First-principles data

HSE gives interstitial O near the amorphous-SiO2-on-amorphous-InGaZnO4 interface (model 2) (1.1 Å into the amorphous SiO2 from interface 2, bonded to 1 In + 1 O at charge +1, bonded to 3 In at charge -2) (remark: one site in one model; the defect moves or rebonds away from this site; its depth differs with its charge; this method missed its lab check) a transition level above valence band of amorphous InGaZnO4 (+1/0) of 1.22 eV, a transition level below conduction band of amorphous InGaZnO4 (+1/0) of 1.40 eV, a transition level above valence band of amorphous SiO2 (+1/0) of 1.96 eV and a transition level below conduction band of amorphous SiO2 (+1/0) of 5.51 eV. HSE gives O vacancy with added N near the amorphous Al2O3/amorphous InGaZnO4 interface (6.6 Å into the amorphous InGaZnO4 from interface 2) (remark: one site in one model; a metastable level; the glass itself may hold the carrier; the defect moves or rebonds away from this site; includes a wider rearrangement of the stack; an unsure charge correction; this method missed its lab check) a transition level above valence band of amorphous InGaZnO4 (+5/+4) of 2.35 eV.